DFT results

| formula | symmetry | theory | result | experiment |
|---|---|---|---|---|
| CdSnO3 | Cmcm, #63 | HISS | calculated E_gap 3.66 eV | CdSnO3 (perovskite): band gap 3.0 eV |
| AgMgZnGaS4 | I-4, #82 | DFT (LDA) | enthalpy of formation -0.90 eV per atom | - |